First-principles data

Compound & Symmetry & System & Theory & Energy given off on taking up H2 by the RPA [eV per molecule] \\
\hline
TiAs & P63/mmc & reaction: uptake_H2 & the RPA on a reaction (on r²SCAN's orbitals) & 0.23 \\